Computed values

hybrid DFT (HSE06) gives ZnCuY2P2O2 (space group P-4m2, #115) an elastic tensor component C33 of 114.2 GPa, an elastic tensor component C44 of 28.44 GPa, a Poisson's ratio (Hill) of 0.293, a longitudinal wave speed cL in a polycrystal of 5.286 km/s, a shear sound speed (polycrystalline) of 2.860 km/s and a θD from the mean sound velocity of 377.5 K.
PET-MAD-S 1.6+D3(BJ) (machine-learned potential) predicts that monoclinic InSe (space group C2/m) has a cell volume per atom of 27.0 Å^3/atom.
DFT (r2SCAN) predicts that BaAs2Bi (space group C2/m) has a cell volume per atom of 31.8 Å^3/atom.
DFT (r2SCAN) predicts that AlB4As5 (space group R3m, #160) has a lowest zone-center optical phonon frequency (negative if imaginary) of 70.84 cm-1.
DFT (LDA) predicts that WTe3Se8 (space group R-3m, #166) has a DOS within ~0.4 eV of EF of 0.376 states/eV per atom.
DFT-PBEsol gives the barium strontium magnesium arsenide BaSrMgAs2 (space group Cmc21, #36) (at 1.5 GPa) a cell volume per atom of 28.5 Å^3/atom.
hybrid DFT (HSE06) gives Pt2AuAl (space group P4/mmm) a DOS within ~0.2 eV of EF of 0.115 states/eV per atom, a polycrystalline shear modulus in the Voigt-Reuss-Hill approximation of 86.86 GPa, an E_Hill of 229.4 GPa, an elastic tensor component C11 of 300.9 GPa, an elastic tensor component C12 of 146.2 GPa and an elastic tensor component C13 of 181.9 GPa.
DSH predicts that AgCdIrH6 (space group F-43m) has a computed Eg (direct) of 4.923 eV.